{"formula": "amorphous In-Ga-Zn oxide (In:Ga:Zn = 5:1:6)", "case": "Zn atom (bonded to 4 O; 2.70 Å from the defect) at interstitial H (charge -1; as a hydroxyl; nearest metals Zn at 2.2 Å, Zn at 2.4 Å, In at 2.5 Å, Zn at 2.7 Å and In at 2.7 Å)", "xc": "LAK on r²SCAN geometries", "remark": "such values missed their lab check; a learned potential made the glass; it may ionize in a larger cell; metals trap two of the electrons, and in HSE06 such forms are almost never as stable as charge +1", "C_Q(⁶⁷Zn) [MHz]": 36.7}
{"formula": "a-In–Ga–Zn–O with cation ratio In:Ga:Zn = 5:1:3", "case": "Zn atom (bonded to 4 O; 2.63 Å from the defect) at an O vacancy (charge +2; the missing O was bonded to 2 In and 2 Zn; nearest metals Zn at 2.4 Å, In at 2.6 Å, Zn at 2.6 Å, In at 2.7 Å and In at 3.3 Å)", "xc": "LAK on r²SCAN geometries", "remark": "such values missed their lab check; a learned potential made the glass; includes a lasting rearrangement of the glass", "C_Q(⁶⁷Zn) [MHz]": 26.3}
{"formula": "Ga-Zn-O in the amorphous phase (Ga:Zn at. ratio 1:5)", "case": "Zn atom (bonded to 3 O; to 5 O without the defect; 3.62 Å from the defect) at an O vacancy holding two H (charge +2; as one H on metal and a hydroxyl; the missing O was bonded to 2 Ga and 1 Zn; nearest metals Ga at 1.7 Å, Zn at 2.0 Å, Ga at 2.9 Å, Zn at 3.0 Å and Ga at 3.3 Å)", "xc": "LAK on r²SCAN geometries", "remark": "such values missed their lab check; a learned potential made the glass; the sign means little, as η is near 1", "C_Q(⁶⁷Zn) [MHz]": -45.9}
{"formula": "a-In–Ga–Zn–O with cation ratio In:Ga:Zn = 1:1:4", "case": "Zn atom (bonded to 4 O; 3.91 Å from the defect) at an O vacancy holding one H (charge -1; as H on metal; the missing O was bonded to 1 In and 2 Zn; nearest metals Zn at 1.6 Å, Zn at 1.8 Å, In at 1.8 Å, Zn at 2.8 Å and In at 2.9 Å)", "xc": "LAK on r²SCAN geometries", "remark": "such values missed their lab check; a learned potential made the glass; metals trap two of the electrons, and in HSE06 such forms are almost never as stable as charge +1", "C_Q(⁶⁷Zn) [MHz]": -13.0}
{"formula": "Ga-Zn-O in the amorphous phase (Ga:Zn at. ratio 1:1)", "case": "Zn atom (bonded to 4 O; 2.52 Å from the defect) at interstitial H (charge -1; as a hydroxyl; nearest metals Zn at 2.4 Å, Zn at 2.5 Å, Ga at 2.6 Å, Ga at 2.7 Å and Zn at 2.7 Å)", "xc": "HSE06 on r²SCAN geometries", "remark": "such values missed their lab check; a learned potential made the glass; metals trap two of the electrons; includes a lasting rearrangement of the glass", "C_Q(⁶⁷Zn) [MHz]": -27.9}
{"formula": "amorphous In-Zn oxide (In:Zn = 1:5)", "case": "Zn atom (neighbours O at 1.94, 1.96, 1.96 and 2.11 Å; nearest metal Zn at 2.72 Å; 2.5 Å from the defect) at an O vacancy (charge +2; the missing O was bonded to 4 Zn; nearest metals Zn at 2.1 Å, Zn at 2.4 Å, Zn at 2.5 Å, Zn at 3.1 Å and Zn at 3.2 Å)", "xc": "LAK on r²SCAN geometries", "remark": "such values missed their lab check; a learned potential made the glass; includes a lasting rearrangement of the glass", "C_Q(⁶⁷Zn) [MHz]": 21.1, "asymmetry ηQ of the quadrupole coupling tensor": 0.54}
{"formula": "amorphous In-Zn oxide (In:Zn = 1:2)", "case": "Zn atom (bonded to 4 O at 1.91 to 2.04 Å), defect-free, quenched sample 6", "xc": "DFT-r2SCAN", "remark": "such values missed their lab check; a learned potential made the glass", "C_Q(⁶⁷Zn) [MHz]": 29.7, "asymmetry ηQ of the quadrupole coupling tensor": 0.62}
{"formula": "In-Zn-O in the amorphous phase (In:Zn at. ratio 1:3)", "case": "Zn atom (bonded to 4 O; 3.87 Å from the defect) at an O vacancy (charge 0; the missing O was bonded to 2 In and 1 Zn; nearest metals In at 2.0 Å, In at 2.1 Å, Zn at 2.6 Å, Zn at 2.8 Å and Zn at 3.4 Å)", "xc": "HSE06 on r²SCAN geometries", "remark": "such values missed their lab check; a learned potential made the glass; it may ionize in a larger cell", "C_Q(⁶⁷Zn) [MHz]": -39.1}